Simulation summary

AlB2-type chromium diboride(11-20) surface, 7.4 Å film by BLYP (remark: doubtful: it includes the strain energy of another functional's geometry) -> specific surface energy 1.64 J/m2
Sc5GeS4(001) surface (space group No. 87), 10.4 Å film by r²SCAN -> specific surface energy 0.67 J/m2
Au6Zr2Sc(100) surface (space group No. 12), 6.5 Å film by PBEsol -> specific surface energy 2.01 J/m2
Ag3Zr4(100) surface (space group No. 139), 5.0 Å film by PBEsol -> specific surface energy 1.81 J/m2
hcp metallic silver(10-11) surface (space group No. 194), 6.6 Å film by SCC-DFTB (tight binding) -> specific surface energy 1.18 J/m2; vs experimental value: Ag (Fm-3m): mean surface energy = 1.1 J/m² (at the melting point)
Sr2Zn3O5 (space group Immm), (010) surface, 8.4 Å film by r2SCAN+D3(BJ) -> specific surface energy 0.99 J/m2
PtGe2 (platinum digermanide) (space group No. 225), (110)-oriented surface, 10.6 Å film by HSE06 (remark: doubtful: it includes the strain energy of another functional's geometry) -> specific surface energy 0.81 J/m2
Al2Nb2Ti3(0001) surface (space group No. 166), 6.7 Å film by GAM -> specific surface energy 2.88 J/m2